DFT results

| formula | symmetry | method | formation enthalpy [eV atom⁻¹] | lab value |
|---|---|---|---|---|
| monoclinic La$_{6}$O$_{8}$(O$_{2}$) | No. 12 | r²SCAN | -3.41 | - |
| monoclinic ZrTiVO$_{6}$ | No. 14 | r2SCAN+U | -3.19 | - |
| NiAs-type MgTe | - | r2SCAN+rVV10 | -1.01 | MgTe (wurtzite, P63mc): formation enthalpy -1.084 eV/atom (298 K) |
| trigonal RbAgSnBi$_{2}$ | No. 164 | r²SCAN | -0.20 | - |
| monoclinic CaAl$_{2}$TaS$_{6}$ | No. 4 | r²SCAN | -1.47 | - |
| YNi2F7 | P21 | r2SCAN+U | -3.17 | - |
| AgPbSnSbTe4 | Pmmm | r²SCAN | -0.18 | - |
| CrBe4H4 | I4/mmm | PBEsol | 0.12 | - |
| rhombohedral LiPb$_{5}$MnTa$_{6}$S$_{13}$ | No. 160 | r²SCAN | -1.07 | - |
| Na$_3$Sb$_2$Sm | Ia$\bar{3}$ | r2SCAN+rVV10 | -0.79 | - |
| hexagonal MoCo$_{3}$Ni$_{3}$ | No. 176 | r²SCAN | 0.02 | - |
| HfNb3TeS | P4mm | r²SCAN | -0.71 | - |
| monoclinic BaGe$_{2}$O$_{4}$ | No. 14 | r²SCAN | -2.12 | - |
| monoclinic MgHg$_{3}$O$_{4}$ | No. 5 | r2SCAN+rVV10 | -1.05 | - |
| orthorhombic Cu$_{4}$VO$_{4}$ | No. 71 | HSE06 | -1.13 | - |
| cubic Hf$_{3}$MnRuAlO | No. 216 | r²SCAN | -1.19 | - |